Computed values

Ta5W4Cr (P4/mmm, no. 123) was studied in DFT-r2SCAN, where its average Bader volume per Ta atom equals 15.1 Å³, its average Bader volume per W atom equals 18.9 Å³ and its average Bader volume per Cr atom equals 13.8 Å³. C9H3BCl4F2N2 (P-1, no. 2) was studied in r2SCAN+rVV10, where its C 2p PDOS per atom integrated over occupied states equals 2.6, its mean energy of the filled carbon 2p states measured from the valence band edge equals -5.55 eV, its H 1s PDOS per atom integrated over occupied states equals 0.7, its mean energy of the filled hydrogen 1s states measured from the valence band edge equals -6.99 eV, its B 2p PDOS per atom integrated over occupied states equals 1.1 and its mean energy of the filled boron 2p states measured from the valence band edge equals -7.14 eV. Within r2SCAN+SOC, C14H32CaN10O16 (P-1, no. 2) is found to have a SOC-induced valence-band spin splitting of 0.00 meV, a valence-band linear Rashba/Dresselhaus spin-splitting coefficient of 0.00 eV Å, a spin splitting of the conduction band of 0.00 meV and a spin-splitting coefficient α_CB of 0.00 eV Å. Ba4MgRh2Cu (P-6m2, no. 187) was studied in r2SCAN+rVV10, where its modulus of the copper nuclear quadrupole coupling e²Qq/h equals 28.1 MHz and its highest Cu NQR frequency equals 14.1 MHz. Zr2MoRh (Fm-3m) was studied in DFT-r2SCAN, where its partial DOS of Zr 4d states at E_F per eV and Zr atom equals 0.48, its partial DOS of Mo 4d states at E_F per eV and Mo atom equals 1.14 and its partial DOS of Rh 4d states at E_F per eV and Rh atom equals 0.37. Within DFT-r2SCAN, AgAu2Sn4 (C2/m, no. 12) is found to have an average Ag Bader charge of -0.26 e, an average Au Bader charge of -0.90 e and an average Sn Bader charge of 0.51 e. CsCeZnTe3 (Cmcm, no. 63) was studied in r2SCAN+rVV10, where its nearest-neighbour bond length d(Zn–Te) equals 2.64 angstrom, its nearest-neighbour bond length d(Ce–Te) equals 3.15 angstrom and its nearest-neighbour bond length d(Cs–Te) equals 3.81 angstrom. PbFe2(P2O7)2 (P-1, no. 2) was studied in r2SCAN+U, where its ΔE_f equals -2.3 eV per atom. Within DFT-r2SCAN, W4B3 (C2/m) is found to have an imaginary part of the interband dielectric function at 3 eV of 12 and an imaginary part of the interband dielectric function at 5 eV of 13. FrMgAlF6 (Imma, no. 74) was studied in DFT-r2SCAN, where its V/N equals 14 Å3/atom. Within DFT-r2SCAN, PtB (P-1) is found to have a Pt 5d PDOS per atom integrated over occupied states of 8.7, a mean energy of the filled platinum 5d states measured from the Fermi level of -4.66 eV, a B 2p PDOS per atom integrated over occupied states of 2.4 and a mean energy of the filled boron 2p states measured from the Fermi level of -5.29 eV. K2SrGaBr5 (Cmc21) was studied in r2SCAN+rVV10, where its calculated energy gap equals 2.9 eV. RbNaPbF6 (P312, no. 149) was studied in DFT-HSE06, where its calculated energy gap equals 5.8 eV. (NH4)2VOF4 (Pna21, no. 33) was studied in r2SCAN+U+rVV10, where its bulk modulus K equals 37 GPa. La6Pd2Ga (Immm) was studied in DFT-r2SCAN, where its La 5d PDOS per atom integrated over occupied states equals 2.2, its mean energy of the filled lanthanum 5d states measured from the Fermi level equals -1.49 eV, its La 4f PDOS per atom integrated over occupied states equals 0.1, its mean energy of the filled lanthanum 4f states measured from the Fermi level equals -1.51 eV, its Pd 4d PDOS per atom integrated over occupied states equals 9.1 and its mean energy of the filled palladium 4d states measured from the Fermi level equals -3.68 eV. Within DFT-r2SCAN, BaYCuS3 (P21/m, no. 11) is found to have a mean energy of the filled sulfur 3p states measured from the valence band edge of -3.12 eV. Within DFT-r2SCAN, La2MgRh3Si4 (P-4m2) is found to have an average Bader volume per La atom of 20.8 Å³, an average Bader volume per Mg atom of 5.8 Å³, an average Bader volume per Rh atom of 21.8 Å³ and an average Bader volume per Si atom of 17.9 Å³. Within DFT-r2SCAN, Zr6MoBi2 (P-62m, no. 189) is found to have a V/N of 23 Å3/atom. Ba2Au2Bi3 (C2/m, no. 12) was studied in r2SCAN+rVV10, where its unscreened intraband plasma energy equals 3.14 eV, its smallest eigenvalue of the unscreened plasma frequency tensor equals 2.40 eV, its lowest-energy plasmon equals 10.19 eV, its plasmonic figure of merit −ε′/ε″ at 633 nm equals 0.15, its α_s (opaque sample) equals 44 % and its visible light transmission (VLT) through a 10 nm film equals 28 %. Within DFT-r2SCAN, Nb4GaC2Sb (P-6m2, no. 187) is found to have a Drude plasma frequency of 4.27 eV, an RMS Fermi velocity of 5.59 ×10⁵ m/s, a ρ·λ of 16.2 ×10⁻¹⁶ Ω m², a smallest principal plasma frequency of 2.55 eV, a plasma frequency along the direction where it is highest of 4.90 eV and a ρ × λ (best axis) of 12.8 ×10⁻¹⁶ Ω m². Within DFT-r2SCAN, LiMo2O5(AsO4) (Pmmn) is found to have a zz component of the Li electric-field-gradient tensor in its principal axis system of 0.086 ×10²¹ V/m², a Li quadrupolar asymmetry parameter η_Q of 0.22, a modulus of the lithium nuclear quadrupole coupling e²Qq/h of 0.083 MHz, a highest Li NQR frequency of 0.042 MHz, a zz component of the Mo electric-field-gradient tensor in its principal axis system of 7.42 ×10²¹ V/m² and a Mo quadrupolar asymmetry parameter η_Q of 0.01. NaCuP2O7 (Cc, no. 9) was studied in DFT-r2SCAN, where its nearest-neighbour bond length d(P–O) equals 1.47 angstrom, its nearest-neighbour bond length d(Cu–O) equals 1.81 angstrom and its nearest-neighbour bond length d(Na–O) equals 2.28 angstrom. Within DFT-r2SCAN, Tb3Tl5 (Cmcm, no. 63) is found to have a width of the hyperbolic region of 0.00 eV and an avg. Im ε_inter for λ from 800 to 2500 nm of 44. NiCu5Al2 (P4/mmm, no. 123) was studied in DFT-r2SCAN, where its perceptual lightness L* equals 84, its CIELAB a* equals 3, its CIE b* equals 20 and its chroma C* equals 20.